Computed values

Crystal  System  Method  Remark  Result
amorphous-phase CaMgSi2O6  reaction Ca-O + NH3 → Ca-NH2 + H-O of one molecule with one Ca-O bond, typical site, 2.36 Å Ca–O bond between the attacked Ca (bonded to 6 O) and the leaving O (bonded to 1 Si, 1 Mg and 1 Ca, at 104° and 129° to the bond)  r2SCAN+rVV10  barely checked against measurements; a learned potential made the glass; other bonds change too; probably about 0.2 eV too low, to judge by coupled cluster on molecules; the search is unsure in glasses with a metal; includes the molecule's move from another atom, where it may react more easily; the attacked bond doesn't fully break  E_a (from the molecule's lowest state next to the bond) 2.42 eV
hydroxylated monoclinic HfO2(001), with 7.6 bridging OH per nm²  reaction O-H* + BCl3 → O-BCl2* + HCl (first ligand exchange), 1.06 nm² cell  rev-vdW-DF2//r2SCAN+rVV10  r2SCAN+rVV10 missed its lab check on barriers; a higher saddle may lie on the way; a lower path may exist  ΔE‡ relative to the adsorbed reactants 0.99 eV; relative energy of the TS (separated reactants = 0) -0.83 eV; reverse activation barrier from an intermediate 1.58 eV
ZnF2(110) facet  ligand transfer F* + SiBr4 → Br* + SiFBr3, which hands Br to a top Zn atom (originally bonded to 5 F), simulation cell with a 1.65 nm² cross-section parallel to the surface  ωB97M-V//r2SCAN+rVV10  r2SCAN+rVV10 missed its lab check on barriers  reaction barrier with respect to the adsorbed reactant 0.63 eV; transition-state energy vs. reactants at infinite separation -0.23 eV; reverse barrier from the adsorbed products 1.12 eV
otherwise clean (110)-oriented InAs surface  reaction CH3* → CH2* + H* (decomposition of an adsorbed fragment; the group's H moves to a surface As atom that is bonded to its site, and its C atom bonds to a surface In atom that is two bonds from its site) at two bonded surface atoms (In-CH3 and As-H), cell cross-section 1.57 nm² parallel to the surface  ωB97M-V//r2SCAN+rVV10  r2SCAN+rVV10 missed its lab check on barriers  activation energy E_a 3.76 eV; reverse barrier 1.86 eV
InN (0001) face covered with adsorbed hydrogen  reaction H2O(g) + H* → OH* + H2(g) (exchange with a surface group; the molecule's H atom bonds to the surface group's H atom, and the rest of the molecule stays on the surface) at a surface In atom, fractional H surface coverage 0.75, slab supercell with 1.30 nm² surface area per side  HSE06-D3(BJ)//r2SCAN+rVV10  not checked against measurements  activation energy with respect to the adsorbed reactant 0.79 eV; saddle-point energy relative to the separated reactants -0.32 eV; reverse barrier from the adsorbed products 0.21 eV
α-SiO2 (cristobalite) (101) functionalized with 4.9 NH2 groups per nm²  etch step (*O)2SiF2 + HF(g) → (*O)SiF3 + *OH (HF breaking the Si-O back bond, with a neighbouring group of the surface as the proton's relay; once the site has reacted with 1 HF), computational cell spanning 1.63 nm² in the surface plane  r2SCAN+rVV10  this method missed its lab check on barriers; the surface is metastable, as it has a lower form  reaction barrier measured from the adsorbed initial state 0.68 eV; relative TS energy (separated reactants = 0) 0.01 eV; reverse barrier 0.51 eV
H-covered Si0.5Ge0.5(100) surface (2×1, 1 H on each dimer atom)  etch step (*Ge)(*Si)(*SiH)Ge(OH) + H2O(g) → (*Ge)(*Si)Ge(OH)2 + *SiH2 (H2O breaking the Ge-Si dimer bond), Ge bound before reaction to one O (1.81 Å), two Si (2.40 and 2.48 Å) and another Ge (2.45 Å), of which the 2.48 Å bond breaks, 1.22 nm² in-plane cell  HSE06-D3(BJ)//r2SCAN+rVV10  r2SCAN+rVV10 missed its lab check on barriers; one random arrangement of the alloy  reaction barrier measured from the adsorbed initial state 1.43 eV; relative TS energy (separated reactants = 0) 0.97 eV; reverse barrier 1.23 eV
H-passivated diamond(001) (2×1)  reaction SiH3(g) + H* → SiH4(g) (abstraction by a radical) at a surface C atom, cell cross-section 1.01 nm² parallel to the surface  ωB97M-V//r2SCAN+rVV10  r2SCAN+rVV10 missed its lab check on barriers  activation energy with respect to the adsorbed reactant 0.85 eV; saddle-point energy relative to the separated reactants 0.66 eV; reverse barrier from the adsorbed products 0.30 eV; overall activation energy, largest rise from any state to a later one, with desorption included 0.85 eV
β-Si3N4(0001) terminated with 6.0 NH2 and 6.0 NH groups per nm²  reaction N-H* + SiHMe3 → N-SiMe3* + H2 (first ligand exchange), calculated in a cell of 1.50 square nanometers  HSE06-D3(BJ)//r2SCAN+rVV10  r2SCAN+rVV10 missed its lab check on barriers  ΔE‡ relative to the adsorbed reactants 1.77 eV; relative energy of the TS (separated reactants = 0) 1.35 eV; reverse barrier from the adsorbed products 2.19 eV; overall activation energy (maximum energy increase from any state to any later state, including desorption) 1.77 eV
AlN(0001) that is otherwise H-covered  reaction N2H4(g) + C2H5* → N2H3* + C2H6(g) (exchange with a surface group; the molecule's H atom bonds to the surface group's C atom, and the rest of the molecule stays on the surface) at a surface Al atom, H on three top atoms in four, a neighbouring Al bears H, 1.00 nm² cell  r2SCAN+rVV10  not checked against measurements; the surface rearranged as it relaxed  ΔE‡ relative to the adsorbed reactants 1.50 eV; relative energy of the TS (separated reactants = 0) -1.09 eV; reverse barrier from the adsorbed products 2.08 eV
InF3(01-12) facet  ligand transfer F* + Ga(CH3)3 → CH3* + GaF(CH3)2, which hands CH3 to a top In atom (originally bonded to 6 F), simulation cell with a 1.17 nm² cross-section parallel to the surface  ωB97M-V//r2SCAN+rVV10  r2SCAN+rVV10 missed its lab check on barriers; a higher saddle may lie on the way; a ligand has nearly transferred in the adsorbed state; the barrier may be largely the molecule's release from another site; the saddle may be that of another motion  reaction barrier with respect to the adsorbed reactant 0.78 eV
4H-SiC(0001) with a monolayer of H (one on each outermost Si atom)  etch step (*C)Si(OH)3 + H2O(g) + H2O(g) → *CH + H2O(g) + Si(OH)4(g) (H2O breaking the last Si-C back bond, with a second H2O as the proton's relay; once the site has reacted with 2 H2O), computational cell spanning 0.98 nm² in the surface plane  r2SCAN+rVV10  this method missed its lab check on barriers; on the hexagonally stacked one of this polytype's two terraces; other bonds change too  reaction barrier measured from the adsorbed initial state 2.14 eV; relative TS energy (separated reactants = 0) 0.97 eV; overall activation energy (maximum energy rise from any state to any later state, desorption included) 2.14 eV
amorphous-phase ZnSnO3  reaction Zn-O + NH3 → Zn-NH2 + H-O of one molecule with one Zn-O bond, for cleavage of one typical Zn–O bond of length 1.91 Å, Zn center bound to 4 O, departing O bound to 2 Zn and 1 Sn, angles at O of 103° and 117° to the bond  r2SCAN+rVV10  barely checked against measurements; a learned potential made the glass; other bonds change too; probably about 0.2 eV too low, to judge by coupled cluster on molecules; the search is unsure in glasses with a metal; next to no barrier is left with zero-point energy  E_a (from the molecule's lowest state next to the bond) 0.10 eV
hydroxylated monoclinic ZrO2(-111), with 4.5 bridging OH per nm²  reaction O-H* + AlCl3 → O-AlCl2* + HCl (first ligand exchange), calculated in a cell of 1.33 square nanometers  RPBE//r2SCAN+rVV10  r2SCAN+rVV10 missed its lab check on barriers; no saddle was found  ΔE‡ relative to the adsorbed reactants 0.93 eV
Cu2O(111) (clean surface)  etch step Cl2(g) → 2 Cl (each on 1 Cu), with the surface's Cu-Cu formed, and Cu-Cu and Cu-Cu parted (Cl2 breaking its Cl-Cl bond), computational cell spanning 1.24 nm² in the surface plane  r2SCAN+rVV10  not checked against measurements; no saddle was found; the surface is metastable, as it has a lower form  kinetic barrier from the starting point of the reaction pathway 0.00 eV
Si(110) with a monolayer of H (one on each outermost Si atom)  etch step (*Si)(*SiH)Si(OH)2 + H2O(g) → (*SiH)Si(OH)3 + *SiH (H2O breaking the Si-Si back bond; once the site has reacted with 1 H2O), computational cell spanning 1.25 nm² in the surface plane  rev-vdW-DF2//r2SCAN+rVV10  r2SCAN+rVV10 missed its lab check on barriers  reaction barrier measured from the adsorbed initial state 1.10 eV; relative TS energy (separated reactants = 0) 0.62 eV; reverse barrier 2.06 eV; overall energy barrier (largest rise from any state to a later one) 1.10 eV
Ge(100)-(2×1), with one H on each dimer atom  etch step (*Ge)2(*GeH)Ge• + SF4(g) → (*Ge)2(*GeH)GeF + SF3(g) (the dangling bond taking F from SF4), 1.28 nm² cell  rev-vdW-DF2//r2SCAN+rVV10  r2SCAN+rVV10 missed its lab check on barriers; semilocal DFT tends to lower or remove radicals' barriers  reaction barrier measured from the adsorbed initial state 0.37 eV; relative TS energy (separated reactants = 0) -0.09 eV; reverse barrier from the adsorbed products 1.22 eV; overall activation energy (maximum energy rise from any state to any later state, desorption included) 0.56 eV
amorphous HfF4 model  ligand transfer F* + SiBr4 → Br* + SiFBr3, which hands Br to a top Hf atom (originally bonded to 6 F), simulation cell with a 1.39 nm² cross-section parallel to the surface  ωB97M-V//r2SCAN+rVV10  r2SCAN+rVV10 missed its lab check on barriers; one site of one small amorphous model  reaction barrier with respect to the adsorbed reactant 0.82 eV; transition-state energy vs. reactants at infinite separation 0.15 eV; reverse barrier from the adsorbed products 1.02 eV; overall energy barrier, desorption included (largest energy rise from any state to any later state) 0.82 eV
amorphous-phase WO3  reaction W-O + H2S → W-SH + H-O of one molecule with one W-O bond, single typical site: bond length 2.02 Å, W under attack with 5 O neighbors, departing O with 2 W neighbors and a bond angle of 170°  r2SCAN on r2SCAN+rVV10 geometries  barely checked against measurements; a learned potential made the glass; other bonds change too; its cells are open ones, with large voids; probably about 0.2 eV too low, to judge by coupled cluster on molecules; the search is unsure in glasses with a metal; the attacked bond doesn't fully break  E_a (from the molecule's lowest state next to the bond) 1.17 eV
hydroxylated hexagonal La2O3(0001), with 10.0 OH per nm²  reaction O-Ta(NMe2)4* + H2O → O-Ta(NMe2)3(OH)* + HNMe2 (co-reactant's ligand exchange; following O-H* + Ta(NMe2)5 → O-Ta(NMe2)4* + HNMe2; the grafted Ta is bonded to one O of the surface), 1.20 nm² cell  rev-vdW-DF2//r2SCAN+rVV10  r2SCAN+rVV10 missed its lab check on barriers; a higher saddle may lie on the way; the barrier may be largely the molecule's release from another site  activation energy with respect to the adsorbed reactant 0.86 eV; saddle-point energy relative to the separated reactants 0.08 eV; reverse barrier from the adsorbed products 1.01 eV
(111) surface of palladium carrying 1.0 Br per nm² on the terrace  etch step *Pd + *Br → PdBr(g) (the Pd is an adatom, and takes Br from the terrace), simulation cell with a 1.05 nm² cross-section parallel to the surface  rev-vdW-DF2//r2SCAN+rVV10  not checked against measurements; a higher saddle may lie on the way; its electronic state is in doubt  energy barrier 0.14 eV; reverse barrier from the adsorbed products 0.12 eV
otherwise clean 2×2 reconstruction of the InP(111)A face  reaction Cl* + H* → HCl(g) (recombinative desorption) at two bonded surface atoms (In-Cl and P-H), cell cross-section 1.80 nm² parallel to the surface  RPBE//r2SCAN+rVV10  r2SCAN+rVV10 missed its lab check on barriers  activation energy E_a 1.16 eV; reverse barrier from the adsorbed products 0.19 eV; overall activation energy, largest rise from any state to a later one, with desorption included 1.16 eV
CoCl2(10-14) facet  ligand transfer Cl* + CF3COOH → CF3COO* + HCl, which hands CF3COO to a top Co atom (originally bonded to 5 Cl), simulation cell with a 1.49 nm² cross-section parallel to the surface  ωB97M-V//r2SCAN+rVV10  r2SCAN+rVV10 missed its lab check on barriers; a lower path may exist  reaction barrier with respect to the adsorbed reactant 0.93 eV; transition-state energy vs. reactants at infinite separation 0.08 eV; reverse barrier from the adsorbed products 0.17 eV; overall energy barrier, desorption included (largest energy rise from any state to any later state) 1.19 eV
β-ZrF4(100) surface  ligand transfer F* + Al(C2H5)3 → C2H5* + AlF(C2H5)2, which hands C2H5 to a top Zr atom (originally bonded to 6 F), simulation cell with a 1.54 nm² cross-section parallel to the surface  HSE06-D3(BJ)//r2SCAN+rVV10  r2SCAN+rVV10 missed its lab check on barriers; a higher saddle may lie on the way; a lower path may exist  reaction barrier with respect to the adsorbed reactant 0.07 eV; transition-state energy vs. reactants at infinite separation -0.79 eV; reverse barrier from the adsorbed products 0.97 eV
Ge(001)-(2×1):Cl  reaction P(SiH3)3(g) + Cl* → P(SiH3)2* + SiH3Cl(g) (exchange with a surface group; the two bonds swap partners) at a surface Sn atom next to Ge, cell cross-section 2.56 nm² parallel to the surface  RPBE//r2SCAN+rVV10  not checked against measurements  activation energy with respect to the adsorbed reactant 0.82 eV; saddle-point energy relative to the separated reactants 1.92 eV; reverse barrier from the adsorbed products 0.55 eV; overall activation energy, largest rise from any state to a later one, with desorption included 1.92 eV
clean GaAs(110)  reaction AsH3(g) → AsH2* + H* (dissociative adsorption; AsH2 goes to the In atom and H to the As atom) at two bonded surface atoms (bare In and bare As), 1.35 nm² cell  rev-vdW-DF2//r2SCAN+rVV10  r2SCAN+rVV10 missed its lab check on barriers  activation energy with respect to the adsorbed reactant 1.23 eV; saddle-point energy relative to the separated reactants 0.74 eV; reverse barrier 1.30 eV
unpassivated GaSb(110) surface  etch step (*Sb)2GaF → the surface without it + GaF(g) (GaF leaving; once the site has reacted with 1 HF), simulation cell with a 1.58 nm² cross-section parallel to the surface  RPBE//r2SCAN+rVV10  not checked against measurements; a lower path may exist; it's only for a move to another site; the saddle may be that of another motion  energy barrier 1.46 eV; reverse barrier from the adsorbed products 1.18 eV; overall energy barrier, desorption included (largest energy rise from any state to any later state) 1.46 eV
bare bixbyite Y2O3(111) surface  ligand transfer O* + NbCl5 → O-NbCl4* + Cl*, which hands Cl to a top Y atom (originally bonded to 5 O), simulation cell with a 1.94 nm² cross-section parallel to the surface  rev-vdW-DF2//r2SCAN+rVV10  not checked against measurements; a higher saddle may lie on the way; the ligand ends on another atom  reaction barrier with respect to the adsorbed reactant 1.57 eV; transition-state energy vs. reactants at infinite separation -2.07 eV; reverse barrier 1.79 eV
LiF(100) facet  ligand transfer F* + SiI4 → I* + SiFI3, which hands I to a top Li atom (originally bonded to 5 F), simulation cell with a 1.18 nm² cross-section parallel to the surface  ωB97M-V//r2SCAN+rVV10  r2SCAN+rVV10 missed its lab check on barriers  reaction barrier with respect to the adsorbed reactant 0.95 eV; transition-state energy vs. reactants at infinite separation 0.43 eV; reverse barrier from the adsorbed products 0.21 eV
amorphous Si2N2O with 1.7 NH2, 3.4 OH and 3.4 NH per nm²  etch step (*NH)(*O)Si(OH)2 + H2O(g) + H2O(g) → (*NH)Si(OH)3 + *OH + H2O(g) (H2O breaking the Si-O back bond, with a second H2O as the proton's relay; once the site has reacted with 1 H2O), at the Si that starts bonded to O at 1.62, O at 1.63, O at 1.66 and N at 1.71 Å, whose 1.66 Å bond breaks, 1.18 nm² cell  r2SCAN+rVV10  this method missed its lab check on barriers; a higher saddle may lie on the way; its edge-sharing tetrahedra may be unusually reactive; one patch of a glass that a learned potential made; one site of one small amorphous model; the saddle covers only a later part of the step; the surface is metastable, as it has a lower form  reaction barrier measured from the adsorbed initial state 2.31 eV; relative TS energy (separated reactants = 0) 0.72 eV
adsorbate-free amorphous InGaZnO4  reaction ZrCl4 → ZrCl3* + Cl* (dissociative adsorption), calculated in a cell of 1.16 square nanometers  HSE06-D3(BJ)//r2SCAN+rVV10  r2SCAN+rVV10 missed its lab check on barriers; one patch of a glass that a learned potential made  ΔE‡ relative to the adsorbed reactants 0.46 eV; relative energy of the TS (separated reactants = 0) -3.40 eV; reverse barrier 0.09 eV
(110)-oriented GaP surface, otherwise free of adsorbates  reaction H* + H* → H2(g) (recombinative desorption) at two bonded surface atoms (Ga-H and P-H), calculated in a cell of 1.25 square nanometers  r2SCAN+rVV10  this method missed its lab check on barriers; a higher saddle may lie on the way  E_a 1.69 eV